| formula | space group | system | theory | remark | result |
|---|---|---|---|---|---|
| MgIr6Ga5 | Cmmm | - | DFT (r2SCAN) | - | density 15.22 g/cm³; energy above competing phases -7 meV/atom; cohesive energy 5.38 eV/atom; states at Fermi level 0.12 per eV per atom |
| ScAsS | #129 | (110) facet | DFT (r2SCAN) | - | surface energy 0.63 J/m2 |
| La7BiTa8O8N16 | #42 | ISPIN = 1 | hybrid DFT (HSE06) | - | density 9.40 g/cm³ |
| Al4SnSb2Te | #121 | (102) facet | r2SCAN+rVV10 | - | ionization potential 5.02 eV |
| AgCuCdSiTe4 | #82 | - | r2SCAN+rVV10 | - | volume 29.2 Å³/atom |
| Cu2CdSiTe2Se2 | #5 | - | DFT (r2SCAN) | - | volume 25.1 Å³/atom |
| AuSn3Se2 | #139 | - | DFT (r2SCAN) | with spin-orbit coupling | energy above competing phases 54 meV/atom |
| RhHf7O16 | P1 | - | hybrid DFT (HSE06) | - | calculated band gap 2.10 eV |